| crystal | case | theory | remark | result |
|---|---|---|---|---|
| pristine Si0.5Ge0.5(100) in the p(2×2) asymmetric-dimer configuration | one impact of a neutral 50 eV Ar atom, off-normal angle 55°, line of incidence missing the top Ge by 1.65 Å and Ge at 1.5 Å below the top by 1.99 Å, substrate at 0 K, z measured downward from the highest host atom, z < 0 above | r2SCAN molecular dynamics | one trajectory, not a mean | depth of the impinging particle after 0.8 fs of simulation time -3.20 angstrom; depth of the impinging particle after 5 fs of simulation time -2.83 angstrom; depth of the impinging particle after 9.2 fs of simulation time -2.46 angstrom; depth of the impinging particle after 13.4 fs of simulation time -2.09 angstrom; depth of the impinging particle after 17.8 fs of simulation time -1.73 angstrom; depth of the impinging particle after 22.2 fs of simulation time -1.42 angstrom |
| Si(100)-(2×1), with one F on each dimer atom | one impact of a neutral 75 eV Ar atom, incident along the normal, on a line that passes 1.31 Å from Si 2.5 Å below the top and 0.63 Å from Si 3.9 Å below the top, slab at 0 K, at the moment of the greatest force on the projectile | r2SCAN molecular dynamics | the slab is thin for this impact; one trajectory, not a mean | height of the topmost host atom minus that of the projectile 2.82 angstrom |
| amorphous SiO2 with 1.4 free OH per nm² | one impact of a neutral 50 eV Ar atom, incident at 30° from the normal, on a line that passes 1.65 Å from O 0.6 Å below the top and 1.90 Å from Si 1.2 Å below the top, slab at 0 K, depths below the host's highest atom, negative above it | r2SCAN molecular dynamics | one trajectory, not a mean; a learned potential made the glass | depth of the impinging particle after 348.5 fs of simulation time -0.35 angstrom |
| β-Si3N4(0001) (6.0 NH2, 6.0 NH per nm²) after NH2 → Cl exchange at 6.0 per nm² | one impact of a neutral 50 eV Ar atom, incidence ⊥ surface, H 0.08 Å off the incident axis at height 0.7 Å, N 0.49 Å off it at depth 0.1 Å, slab T = 0 K, depth from the top host atom (+ below, − above) | r2SCAN molecular dynamics | one trajectory, not a mean | depth of the impinging particle after 27.2 fs of simulation time -0.84 angstrom; depth of the impinging particle after 27.7 fs of simulation time -0.79 angstrom; depth of the impinging particle after 59.5 fs of simulation time 0.95 angstrom; depth of the impinging particle after 132.9 fs of simulation time -0.12 angstrom; depth of the impinging particle after 194.6 fs of simulation time -2.38 angstrom; depth of the impinging particle after 236 fs of simulation time -4.23 angstrom |
| (2×1)-reconstructed germanium (100) surface with one chlorine atom bonded to each dimer atom | one impact of a neutral 50 eV Ar atom, impinging along the normal, 0.1 Å off the middle of the widest gap between top atoms, lateral distances 0.09 Å to Ge sitting 2.6 Å below the top and 1.91 Å to Ge sitting 4.0 Å below the top, 0 K slab, depths referenced to the host's top atom (positive below, negative above) | r2SCAN molecular dynamics | the slab is thin for this impact; one trajectory, not a mean | depth of the impinging particle after 0.8 fs of simulation time -4.50 angstrom; depth of the impinging particle after 5 fs of simulation time -3.85 angstrom; depth of the impinging particle after 9.2 fs of simulation time -3.20 angstrom; depth of the impinging particle after 13.4 fs of simulation time -2.55 angstrom; depth of the impinging particle after 17.6 fs of simulation time -1.90 angstrom; depth of the impinging particle after 21.9 fs of simulation time -1.25 angstrom |
| initially bare TiN(100), after adding 8.4 Cl per nm² | one impact of a neutral 25 eV Ar atom, incidence ⊥ surface, Cl 1.36 Å off the incident axis at height 2.2 Å, N 1.01 Å off it at depth 0.3 Å, slab T = 0 K, depth from the top host atom (+ below, − above) | r2SCAN molecular dynamics | one trajectory, not a mean | depth of the impinging particle after 41 fs of simulation time -1.83 angstrom; depth of the impinging particle after 50.6 fs of simulation time -1.23 angstrom; depth of the impinging particle after 56.1 fs of simulation time -1.00 angstrom; depth of the impinging particle after 67.5 fs of simulation time -0.92 angstrom; depth of the impinging particle after 114.2 fs of simulation time -2.07 angstrom; depth of the impinging particle after 153.5 fs of simulation time -3.38 angstrom |
| clean monoclinic HfO2(-111) surface | one impact of a neutral 25 eV Br atom, incidence: normal, impact parameters: 0.80 Å (O, 1.2 Å deep) and 1.59 Å (Hf, 1.2 Å deep), slab temperature: 0 K, depth origin: topmost host atom, positive downward | r2SCAN molecular dynamics | one trajectory, not a mean | depth of the impinging particle after 46.7 fs of simulation time 0.21 angstrom; depth of the impinging particle after 58.6 fs of simulation time 0.62 angstrom; depth of the impinging particle after 123.7 fs of simulation time 1.13 angstrom; depth of the impinging particle after 192.7 fs of simulation time 0.08 angstrom; depth of the impinging particle after 279.2 fs of simulation time -1.54 angstrom; depth of the impinging particle after 362.5 fs of simulation time -1.86 angstrom |
| Mo(110), with half a layer of O in threefold hollows (2×1) | one impact of a neutral 50 eV Ar atom, incident along the normal, on a line that passes 0.97 Å from Mo 0.1 Å below the top and 1.70 Å from Mo at the top, slab at 0 K, depths below the host's highest atom, negative above it | r2SCAN molecular dynamics | one trajectory, not a mean | depth of the impinging particle after 23 fs of simulation time -0.78 angstrom; depth of the impinging particle after 32.4 fs of simulation time -0.39 angstrom; depth of the impinging particle after 60 fs of simulation time -0.99 angstrom; depth of the impinging particle after 73.2 fs of simulation time -1.57 angstrom; depth of the impinging particle after 86.1 fs of simulation time -2.18 angstrom; depth of the impinging particle after 111.7 fs of simulation time -3.41 angstrom |
| bare non-crystalline Al2O3 | one impact of a neutral 35 eV Ar atom, incidence: normal, impact parameters: 0.79 Å (O, 0.6 Å deep) and 0.88 Å (Al, 1.2 Å deep), slab temperature: 0 K, depth origin: topmost host atom, positive downward | r2SCAN molecular dynamics | one trajectory, not a mean; a learned potential made the glass | depth of the impinging particle after 1 fs of simulation time -2.62 angstrom; depth of the impinging particle after 6 fs of simulation time -1.97 angstrom; depth of the impinging particle after 11 fs of simulation time -1.33 angstrom; depth of the impinging particle after 16.1 fs of simulation time -0.71 angstrom; depth of the impinging particle after 23 fs of simulation time -0.08 angstrom; depth of the impinging particle after 24.3 fs of simulation time 0.00 angstrom |